Simulation summary

formula; symmetry; case; method; result
TlAuI2Cl2; C2/c; 197Au Mössbauer spectrum; r2SCAN+rVV10; "quadrupole splitting (Au) -0.93 mm/s; field gradient Vzz (Au) -7.98 ×10²¹ V/m²; field gradient's asymmetry (Au) 0.81"
Zr3FeAl3Ge2; P-62m; -; r2SCAN+SOC; "orbital moments (spins along c, Zr) -0.007 μB; orbital moments (spins along c, Fe) 0.045 μB; orbital moments (spins along [210], Fe) 0.039 μB"
Rb2CuV2O4(PO4)2; P21/c, monoclinic; -; r²SCAN; "rms displacement at 298 K (Rb, a) 0.153 Å; rms displacement at 298 K (Rb, b) 0.140 Å; rms displacement at 298 K (Rb, c) 0.157 Å; rms displacement at 298 K (Cu, a) 0.080 Å; rms displacement at 298 K (Cu, b) 0.095 Å; rms displacement at 298 K (Cu, c) 0.100 Å"
ZrMoCr4; F-43m, cubic; -; r2SCAN+SOC; "magnetic anisotropy constant 0.40 MJ/m³; magnetic anisotropy energy 0.053 meV per magnetic atom"
NiIrO4; Cmmm; 193Ir Mössbauer spectrum; r²SCAN; "quadrupole splitting (Ir) 4.93 mm/s; field gradient Vzz (Ir) 28.8 ×10²¹ V/m²; field gradient's asymmetry (Ir) 0.84"
LiMn2F7; C2/c, monoclinic; -; r2SCAN+U shifted to the HSE06 gap; "refractive index at 589 nm (at 39° from a) 1.62; refractive index at 589 nm (at 42° from c) 1.69"
Ni3VTe2S2; Cmm2, orthorhombic; -; r²SCAN; Curie Weiss temperature 113 K
Ba6CuAg; P-31c, trigonal; -; r²SCAN; net moment 0.08 μB per atom